Calculated properties

According to r²SCAN, Ag₄Pt₂Pd (R3̄m) has a dNN(Pt–Ag) of 2.72 Å, a dNN(Ag–Ag) of 2.78 Å and a dNN(Pd–Pd) of 2.78 Å. At the r²SCAN level, Cr6C2N (P-31m) shows a dNN(Cr–N) of 1.97 Å and a dNN(Cr–C) of 1.98 Å. According to r²SCAN, Ir₂BaGe₂ (Fddd) has a dNN(Ir–Ge) of 2.43 Å and a dNN(Ba–Ge) of 3.35 Å. At the r²SCAN level, AlMgSi (P4/nmm) shows a dNN(Al–Si) of 2.58 Å and a dNN(Mg–Si) of 2.70 Å. At the r²SCAN level, Y2IrSn6 (Cmmm) shows a dNN(Ir–Sn) of 2.73 Å, a dNN(Sn–Sn) of 2.94 Å and a dNN(Y–Sn) of 3.19 Å. According to r2SCAN+rVV10, TlIBr (I4/mmm) has a dNN(I–I) of 2.78 Å, a dNN(I–Br) of 3.15 Å and a dNN(Tl–Br) of 3.24 Å. At the r2SCAN+rVV10 level, KGe₂Te₄ (Cm) shows a dNN(Ge–Te) of 2.54 Å and a dNN(K–Te) of 3.41 Å. At the r²SCAN level, Ni₂Fe₇Y₃ (R3̄m) shows a dNN(Fe–Ni) of 2.47 Å, a dNN(Fe–Fe) of 2.54 Å, a dNN(Y–Ni) of 2.95 Å and a dNN(Y–Fe) of 2.96 Å. According to r2SCAN+rVV10, CaTeSe2 (P4/mmm) has a dNN(Ca–Se) of 2.98 Å and a dNN(Te–Se) of 2.98 Å. According to r²SCAN, RbB₃H₈ (Cmcm) has a dNN(B–H) of 1.20 Å and a dNN(Rb–H) of 2.89 Å. At the r²SCAN level, Zn₂Ba₅ (C2/c) shows a dNN(Ba–Zn) of 3.42 Å. At the r2SCAN+rVV10 level, AcCaTlCl₆ (P3̄1c) shows a dNN(Ca–Cl) of 2.73 Å, a dNN(Ac–Cl) of 2.89 Å and a dNN(Tl–Cl) of 3.18 Å. At the r²SCAN level, Ga₃LiFr₂F₁₂ (R3̄m) shows a dNN(Ga–F) of 1.82 Å, a dNN(Li–F) of 2.05 Å and a dNN(Fr–F) of 3.12 Å. At the r²SCAN level, PdSrBa₁₄ (Amm2) shows a dNN(Ba–Pd) of 3.29 Å, a dNN(Ba–Ba) of 4.02 Å and a dNN(Ba–Sr) of 4.17 Å. At the r²SCAN level, NbVFe (Amm2) shows a dNN(Fe–Fe) of 2.44 Å, a dNN(V–V) of 2.44 Å, a dNN(V–Fe) of 2.45 Å and a dNN(Nb–Fe) of 2.85 Å. According to r²SCAN, Mg4Pt2InGa (P-6m2) has a dNN(Pt–Ga) of 2.60 Å, a dNN(Pt–In) of 2.60 Å and a dNN(Mg–Pt) of 2.79 Å.